compound; case; method; remark; distance from P to its nearest bonded In neighbour [Å]; longest P–In bond [Å]; interatomic distance of the P-Si bond (substrate to adsorbate) [Å]
clean InP(110); "surface P atom (bonded to 3 In, and to Si of the adsorbate; 0.4 Å below the adsorbate-free surface's top heavy atom) beside reacted SiHCl3 (split into Cl2HSi (on P) and Cl (on In)), coverage = 0.68/nm2"; r2SCAN+rVV10; other products may be lower; 2.57; 2.67; 2.20